Computed values

Compound  Symmetry  Functional  Remark  Result
NiIrSn2  Pnnm  DFT-r2SCAN  -  permittivity at 633 nm (ε1) -6.6; permittivity at 633 nm (ε2) 14
LiCaBi  P-62m  r²SCAN+rVV10  -  volume 26 Å³/atom
Ba4Pd  P2/m  r²SCAN+rVV10  -  mean Bader charge (Ba) 0.47 e; mean Bader charge (Pd) -1.86 e
PrYbSe3  Cmcm, no. 63  r²SCAN+rVV10  -  net moment without the 4f moments of Pr 0.00 μB per formula unit
IrCu2Al4  Cmmm  DFT-r2SCAN  -  unscreened plasma energy of free electrons 5.07 eV; least unscreened plasma energy over polarisations 4.70 eV; lowest plasmon 18.37 eV; sunlight absorbed by an opaque piece 48 %; daylight through a 10 nm film 26 %; width of hyperbolic range 0.00 eV
Ba2Cu2CrF12  P-1  r²SCAN+U  -  elastic constant (C24) 1.2 GPa; elastic constant (C25) 0.5 GPa; elastic constant (C26) -3.6 GPa; elastic constant (C34) -3.0 GPa; elastic constant (C35) -2.5 GPa; elastic constant (C36) -3.4 GPa
Li2CaNiF6  R3  r²SCAN+U  -  energy above hull 56 meV/atom; density 3.38 g/cm³
Au<sub>4</sub>Ca<sub>5</sub>Rh  P4/mmm  DFT-r2SCAN  -  states at the Fermi level 0.55 per eV per atom
Bi<sub>2</sub>Ge<sub>2</sub>PdPt<sub>7</sub>  I4/mmm  DFT-r2SCAN  -  mean Bader basin volume (Pd) 13.9 Å³; mean Bader basin volume (Pt) 20.1 Å³; mean Bader basin volume (Ge) 16.4 Å³; mean Bader basin volume (Bi) 23.8 Å³
BiSbTh  P4/nmm  r²SCAN+rVV10  -  states at the Fermi level 0.32 per eV per atom
Hf<sub>2</sub>Ir<sub>3</sub>Pt<sub>3</sub>  Pmmm  DFT-r2SCAN  -  reflectance (450 nm) 53 %; reflectance (550 nm) 46 %; reflectance (633 nm) 49 %; reflectance (650 nm) 49 %
CaCu<sub>6</sub>Y<sub>2</sub>  P6/mmm  DFT-r2SCAN  -  wavelength (dip in reflectance) 460 nm; reflectance (dip in reflectance) 47 %
Tc3Pt  P63/mmc  DFT-r2SCAN  -  states at the Fermi level per eV per atom of its element (Tc 4d) 0.36; states at the Fermi level per eV per atom of its element (Pt 5d) 0.10
Cs<sub>2</sub>O<sub>14</sub>Pu<sub>3</sub>Te<sub>2</sub>  P-1  DFT-r2SCAN  -  effective density of valence states at 300 K 4e+20 per cm³; distance to the next valence band of its spin 0.30 eV; distance to the valence top of the other spin 0.35 eV
ScTi<sub>4</sub>Zn<sub>5</sub>  P4/mmm  DFT-r2SCAN  metallic, and in good metals electrons carry most of the heat  bulk over shear modulus 2.17; longitudinal sound speed 5.47 km/s; transverse sound speed 2.92 km/s; mean sound speed 3.26 km/s; Debye temperature 386 K; minimum lattice thermal conductivity 0.99 W/(m K)
Ag<sub>4</sub>AlAu<sub>5</sub>  P4/mmm  DFT-r2SCAN  -  field gradient Vzz (Al) -0.15 ×10²¹ V/m²; field gradient's asymmetry (Al) 0.00; quadrupole coupling size (Al) 0.529 MHz; highest NQR line (Al) 0.159 MHz